Computed values

RPBE//r2SCAN+rVV10 run on bare monoclinic HfO2(-111), etch step PF3(g) → F (on 1 Hf) + PF2 (on 2 Hf and 1 O) (PF3 breaking its P-F bond), 1.31 nm² cell (remark: not checked against measurements; the path starts from an adduct; the saddle covers only a later part of the step; the saddle covers only part of the step) finished: energy barrier for the back reaction = 0.16 eV
transition-state theory with Eckart tunneling on PW6B95-D3(BJ)//ωB97X-D3(BJ) run on the gas-phase silylation VOCl3 + SiH4 → VO(SiH3)Cl2 + HCl (remark: not checked against measurements) finished: log10 k at 100 °C (high-pressure limit, k in cm³ molecule⁻¹ s⁻¹) = -34.3, log10 k at 200 °C (high-pressure limit, k in cm³ molecule⁻¹ s⁻¹) = -29.7, log10 k at 300 °C (high-pressure limit, k in cm³ molecule⁻¹ s⁻¹) = -26.6, log10 k at 400 °C (high-pressure limit, k in cm³ molecule⁻¹ s⁻¹) = -24.5
PBEsol + Landauer transport run on Σ19 (331)[1-10] symmetric tilt grain boundary in fcc Ag (remark: the same calculation in r2SCAN missed its lab check) finished: specific resistance = 0.257 fΩ m², mean electron reflectivity = 18.6 %, Landauer conductance per unit cross-sectional area = 0.7254 ×10¹⁵ S/m²
r2SCAN+rVV10 with HSE06 band edges run on wurtzite CdS (space group P63mc), interstitial Mg, in the growth that favours it most, with chemical potentials relative to the elements of -1.83 eV for Mg (remark: a lower state may be missing; not checked against measurements) finished: charge-state +2 formation energy (EF at the VB maximum) = -1.47 eV, defect formation enthalpy with the Fermi energy at midgap = 0.76 eV
rev-vdW-DF2//r2SCAN+rVV10 run on N₂O on the Si(100)-(2×1):Cl surface, one Cl on every dimer atom, coverage 0.85 per nm², intact (remark: not checked against measurements; at best metastable, as a reacted form is lower in r2SCAN+rVV10) finished: E_slab+ads − E_slab − E_ads,free = -0.12 eV
PBEsol ΔSCF on r2SCAN+rVV10 geometries run on amorphous SiO2 with 4.1 Si-CH3 per nm², Cl atom (in ClF, which has no bond to the surface; bonded to F) of reacted ClF3 (split into ClF (with no bond to the surface), CH3F (with CH3 from the slab, with no bond to the surface) and F (on Si)), coverage 0.69 per nm² (remark: its lab check passed, but had no case like this; one small patch, and a learned potential made the glass; other products may be lower; less sure, as electrons probably drifted into a level that the hole pulls down; a charge-transfer final state, so the main line may lie higher) finished: Cl 2p3/2 core ionization energy (relative to the vacuum level of the surface with no adsorbate, calibrated using one experimental peak) = 206.35 eV
r2SCAN+rVV10//PBE0-D3(BJ) run on the gas-phase reaction MoOBr2 → MoOBr + Br (remark: not checked against measurements) finished: reaction enthalpy ΔrH at T = 298 K = 377.6 kJ/mol
PBEsol with a finer k-mesh on r2SCAN+rVV10 geometries run on short-circuited Ru(0001)/Pca2_1-Hf₀.₅Zr₀.₅O₂(111)/Ru(0001) heterostructure, 6 cation planes thick, ordered alloy, hcp Ru strained to fit the film, abrupt single-domain model, polarization counted from cubic fluorite, with 1/2 H added for each outermost cation at its top interface, at the bottom electrode (remark: the same calculation in r2SCAN+rVV10 missed its lab check; includes any change in the interface's bonding) finished: n-type SBH difference between polarization states (away from minus toward the electrode) = -0.16 eV
rev-vdW-DF2//r2SCAN+rVV10 run on clean (100) surface of TiN, reaction RuCp2 → Ru(C5H5)* + C5H5* (dissociative adsorption), 1.16 nm² cell (remark: r2SCAN+rVV10 missed its lab check on barriers; a barrierless path may exist; a higher saddle may lie on the way; the saddle covers only a later part of the step) finished: transition-state energy relative to the separated reactants = 0.35 eV, activation energy for the back reaction = 0.28 eV
HSE06 (relaxed in HSE06) run on interstitial O in amorphous In-Ga-Zn-O with an In:Ga:Zn atomic ratio of 4:1:1, at a site where it rests at charge 0 as a peroxide ion, with O bonded to Zn at 2.04 Å, In at 2.20 Å, In at 2.46 Å, and O bonded to In at 2.10 Å, In at 2.35 Å (remark: a learned potential made the glass; not checked against measurements, and a related check on crystals missed; one site in one model) finished: (-/0) defect level below the bottom of the conduction band = 0.31 eV, (2-/-) defect level below the bottom of the conduction band = 1.24 eV, (2-/0) defect level above the top of the valence band = 1.44 eV, (-/0) defect level above the top of the valence band = 1.91 eV, (2-/-) defect level above the top of the valence band = 0.98 eV
r2SCAN on HSE06 geometries run on wurtzite AlN (space group P63mc), interstitial C, charge 0, spin 1, about Cs symmetry, nucleus: N with 1 C at 1.31 Å and 2 Al at 1.81 to 1.86 Å, 1.31 Å from the atom with the most spin (remark: the ground state is unsure) finished: quadrupolar coupling constant CQ for nitrogen-14 = 1.27 MHz, Voronoi spin population of the atom = 0.643 electrons
HSE06 run on sinoite (disilicon dinitride oxide), Al atom occupying a Si lattice site (remark: a lower state may be missing; not checked against measurements) finished: emission bandwidth at 300 K for electron capture by a center of charge 0 = 0.77 eV